crystal & case & method & remark & average bond length in cation layer 1 from the surface (averaged over both surfaces) [angstrom] & average bond length in cation layer 2 from the surface (averaged over both surfaces) [angstrom] & average bond length in cation layer 3 from the surface (averaged over both surfaces) [angstrom] \\
\hline
vacuum-separated HfO2 (111) slab containing 5 cation planes and constructed from the cubic structure (space group Fm-3m) & at -3% biaxial strain, bare, held to its symmetry & r²SCAN+rVV10 & not checked against measurements; keeps its phase only while its symmetry is held & 2.160 & 2.161 & 2.164 \\
a free-standing (-111) film of 6 cation layers cut from monoclinic (P21/c) ZrO2 & bare & r²SCAN+rVV10 & not checked against measurements & 2.123 & 2.143 & 2.143 \\
antipolar o-Hf0.5Zr0.5O2 (100) film (Pbca, freestanding, 6 cation layers thick) & indexed on a 10.0 × 5.2 × 5.1 Å cell, Hf and Zr in alternate planes, with 2 × (O replaced by NH) on each face per 27 Å² cell & r²SCAN+rVV10 & not checked against measurements & 2.101 & 2.147 & 2.143 \\